{"compound": "ordered Cd0.5Zn0.5S0.75Se0.25", "space_group": "P3m1", "method": "GW (G₀W₀@PBEsol)", "computed E_gap [eV]": 2.1}
{"compound": "LiCaGa", "space_group": "P-6m2", "method": "WC", "computed E_gap [eV]": 0.0}